Computed values

In1 Ti1 Zn1 Zr1 (No. 99) | r2SCAN meta-GGA | (ρλ)_ab 10.81 10⁻¹⁶ Ω m² | bulk resistivity × MFP, c direction 29.37 10⁻¹⁶ Ω m²
Sc2 Zn1 Zr1 (No. 123) | DFT (PBEsol) | (ρλ)_ab 11.89 10⁻¹⁶ Ω m² | bulk resistivity × MFP, c direction 17.52 10⁻¹⁶ Ω m² | Poisson's ratio from the Hill-averaged bulk and shear moduli 0.273 | polycrystalline longitudinal sound velocity 5.137 km s⁻¹ | transverse elastic wave velocity in the polycrystal 2.872 km s⁻¹ | Debye temperature ΘD from the average sound velocity 348.7 K
Nb (Im-3m), +2% biaxial strain in the (001) plane, other dimensions held | DFT (PBEsol) | (ρλ)_ab 3.985 10⁻¹⁶ Ω m² | bulk resistivity × MFP, c direction 3.887 10⁻¹⁶ Ω m² | strain-induced change in total energy 17.10 meV per atom | half-trace of the in-plane stress tensor (compression negative) 7.273 GPa
Ag1 Cu1 Ir2 (No. 123), using the RuIr2Cu cell parameters | r2SCAN meta-GGA | (ρλ)_ab 4.384 10⁻¹⁶ Ω m² | bulk resistivity × MFP, c direction 6.178 10⁻¹⁶ Ω m²
Ca1 Ga2 Pd1 Zn1 (No. 119) | DFT (PBEsol) | (ρλ)_ab 9.584 10⁻¹⁶ Ω m² | bulk resistivity × MFP, c direction 10.62 10⁻¹⁶ Ω m² | Poisson's ratio from the Hill-averaged bulk and shear moduli 0.369 | polycrystalline longitudinal sound velocity 4.100 km s⁻¹ | transverse elastic wave velocity in the polycrystal 1.868 km s⁻¹ | Debye temperature ΘD from the average sound velocity 237.4 K
La1 P2 Sc1 (No. 123) | DFT (PBEsol) | (ρλ)_ab 92.74 10⁻¹⁶ Ω m² | bulk resistivity × MFP, c direction 59.35 10⁻¹⁶ Ω m² | Poisson's ratio from the Hill-averaged bulk and shear moduli 0.245 | polycrystalline longitudinal sound velocity 5.771 km s⁻¹ | transverse elastic wave velocity in the polycrystal 3.354 km s⁻¹ | Debye temperature ΘD from the average sound velocity 390.9 K
Li1 Mg1 Sr2 (No. 99) | DFT (PBEsol) | (ρλ)_ab 23.40 10⁻¹⁶ Ω m² | bulk resistivity × MFP, c direction 31.25 10⁻¹⁶ Ω m² | Poisson's ratio from the Hill-averaged bulk and shear moduli 0.210 | polycrystalline longitudinal sound velocity 3.646 km s⁻¹ | transverse elastic wave velocity in the polycrystal 2.208 km s⁻¹ | Debye temperature ΘD from the average sound velocity 221.2 K
TiTaAuC (R3m) | r2SCAN+rVV10 | (ρλ)_ab 24.41 10⁻¹⁶ Ω m² | bulk resistivity × MFP, c direction 65.37 10⁻¹⁶ Ω m²
Y2Ag3 (I4/mmm) | DFT (PBEsol) | (ρλ)_ab 13.10 10⁻¹⁶ Ω m² | bulk resistivity × MFP, c direction 14.73 10⁻¹⁶ Ω m² | Poisson's ratio from the Hill-averaged bulk and shear moduli 0.346 | polycrystalline longitudinal sound velocity 3.924 km s⁻¹ | transverse elastic wave velocity in the polycrystal 1.904 km s⁻¹ | Debye temperature ΘD from the average sound velocity 228.9 K
WMoSi2 (P4mm) | r2SCAN meta-GGA | (ρλ)_ab 19.35 10⁻¹⁶ Ω m² | bulk resistivity × MFP, c direction 26.19 10⁻¹⁶ Ω m²
CaHfIr2Al (I-4m2) | DFT (PBEsol) | (ρλ)_ab 20.22 10⁻¹⁶ Ω m² | bulk resistivity × MFP, c direction 13.35 10⁻¹⁶ Ω m² | Poisson's ratio from the Hill-averaged bulk and shear moduli 0.369 | polycrystalline longitudinal sound velocity 4.123 km s⁻¹ | transverse elastic wave velocity in the polycrystal 1.877 km s⁻¹ | Debye temperature ΘD from the average sound velocity 233.4 K
Pt, [111] axis strained uniaxially by +3% | r2SCAN+rVV10 | (ρλ)_ab 3.495 10⁻¹⁶ Ω m² | bulk resistivity × MFP, c direction 4.154 10⁻¹⁶ Ω m² | strain-induced change in total energy 7.262 meV per atom | σ (uniaxial, tension positive) 5.442 GPa
Au3 Hf2 Li1 (No. 99) | DFT (PBEsol) | (ρλ)_ab 21.02 10⁻¹⁶ Ω m² | bulk resistivity × MFP, c direction 43.83 10⁻¹⁶ Ω m² | Poisson's ratio from the Hill-averaged bulk and shear moduli 0.387
Au1 P2 Y1 (No. 119) | DFT (PBEsol) | (ρλ)_ab 27.35 10⁻¹⁶ Ω m² | bulk resistivity × MFP, c direction 30.80 10⁻¹⁶ Ω m²
Ga1 Hf1 Pd1 (No. 187) | DFT (PBEsol) | (ρλ)_ab 19.37 10⁻¹⁶ Ω m² | bulk resistivity × MFP, c direction 5.000 10⁻¹⁶ Ω m² | Poisson's ratio from the Hill-averaged bulk and shear moduli 0.322 | polycrystalline longitudinal sound velocity 4.418 km s⁻¹ | transverse elastic wave velocity in the polycrystal 2.263 km s⁻¹ | Debye temperature ΘD from the average sound velocity 296.4 K
Y1 Zn2 Zr1 (No. 123) | r2SCAN meta-GGA | (ρλ)_ab 15.12 10⁻¹⁶ Ω m² | bulk resistivity × MFP, c direction 25.15 10⁻¹⁶ Ω m²
Mo1 Ni1 Ti1 (No. 107) | AM05 | (ρλ)_ab 9.451 10⁻¹⁶ Ω m² | bulk resistivity × MFP, c direction 16.04 10⁻¹⁶ Ω m²
Ag2 Au1 Zr1 (No. 119) | r2SCAN meta-GGA | (ρλ)_ab 10.89 10⁻¹⁶ Ω m² | bulk resistivity × MFP, c direction 16.54 10⁻¹⁶ Ω m²
Al1 Cu1 Pt2 (No. 123) | r2SCAN+rVV10 | (ρλ)_ab 23.75 10⁻¹⁶ Ω m² | bulk resistivity × MFP, c direction 15.39 10⁻¹⁶ Ω m²
Cu1 Mo2 Rh1 (No. 139), using the Mo2IrRh cell parameters | DFT (PBEsol) | (ρλ)_ab 5.883 10⁻¹⁶ Ω m² | bulk resistivity × MFP, c direction 9.684 10⁻¹⁶ Ω m²
Pd1 Rh1 (No. 187) | DFT-LDA | (ρλ)_ab 5.281 10⁻¹⁶ Ω m² | bulk resistivity × MFP, c direction 3.963 10⁻¹⁶ Ω m²
Pt1 Si2 Zr1 (No. 166) | SG4 | (ρλ)_ab 22.01 10⁻¹⁶ Ω m² | bulk resistivity × MFP, c direction 19.29 10⁻¹⁶ Ω m²
Nb1 Ru2 V3 (No. 123) | DFT (PBEsol) | (ρλ)_ab 8.936 10⁻¹⁶ Ω m² | bulk resistivity × MFP, c direction 9.922 10⁻¹⁶ Ω m² | Poisson's ratio from the Hill-averaged bulk and shear moduli 0.363 | polycrystalline longitudinal sound velocity 6.136 km s⁻¹ | transverse elastic wave velocity in the polycrystal 2.849 km s⁻¹ | Debye temperature ΘD from the average sound velocity 398.4 K
Al1 Ru1 (No. 123) | r2SCAN meta-GGA | (ρλ)_ab 5.603 10⁻¹⁶ Ω m² | bulk resistivity × MFP, c direction 5.503 10⁻¹⁶ Ω m²
C1 Y1 (No. 166), using the YB cell parameters | r2SCAN meta-GGA | (ρλ)_ab 9.265 10⁻¹⁶ Ω m² | bulk resistivity × MFP, c direction 84.83 10⁻¹⁶ Ω m²
In2 Nb1 Ti1 (No. 123) | r2SCAN meta-GGA | (ρλ)_ab 13.92 10⁻¹⁶ Ω m² | bulk resistivity × MFP, c direction 16.73 10⁻¹⁶ Ω m²
Nb1 Ti3 Zn2 (No. 123) | DFT (PBEsol) | (ρλ)_ab 7.446 10⁻¹⁶ Ω m² | bulk resistivity × MFP, c direction 21.12 10⁻¹⁶ Ω m² | Poisson's ratio from the Hill-averaged bulk and shear moduli 0.361
W4Ru (I4/m) | DFT (PBEsol) | (ρλ)_ab 8.474 10⁻¹⁶ Ω m² | bulk resistivity × MFP, c direction 6.104 10⁻¹⁶ Ω m² | Poisson's ratio from the Hill-averaged bulk and shear moduli 0.317 | polycrystalline longitudinal sound velocity 5.234 km s⁻¹ | transverse elastic wave velocity in the polycrystal 2.710 km s⁻¹ | Debye temperature ΘD from the average sound velocity 363.6 K
Mg1 Rh5 (No. 189) | DFT (PBEsol) | (ρλ)_ab 15.03 10⁻¹⁶ Ω m² | bulk resistivity × MFP, c direction 12.91 10⁻¹⁶ Ω m² | Poisson's ratio from the Hill-averaged bulk and shear moduli 0.300 | polycrystalline longitudinal sound velocity 5.727 km s⁻¹ | transverse elastic wave velocity in the polycrystal 3.060 km s⁻¹ | Debye temperature ΘD from the average sound velocity 423.5 K
B2 Ca1 Co3 (No. 191) | DFT (PBEsol) | (ρλ)_ab 23.81 10⁻¹⁶ Ω m² | bulk resistivity × MFP, c direction 13.09 10⁻¹⁶ Ω m² | Poisson's ratio from the Hill-averaged bulk and shear moduli 0.250 | polycrystalline longitudinal sound velocity 7.585 km s⁻¹ | transverse elastic wave velocity in the polycrystal 4.381 km s⁻¹ | Debye temperature ΘD from the average sound velocity 662.7 K
ordered W0.5Mo0.5Pt (No. 139), using the WMoRh2 cell parameters | DFT (PBEsol) | (ρλ)_ab 8.874 10⁻¹⁶ Ω m² | bulk resistivity × MFP, c direction 7.744 10⁻¹⁶ Ω m²
Ag1 Au1 Cu1 Pd1 (No. 99) | r2SCAN meta-GGA | (ρλ)_ab 11.14 10⁻¹⁶ Ω m² | bulk resistivity × MFP, c direction 11.35 10⁻¹⁶ Ω m²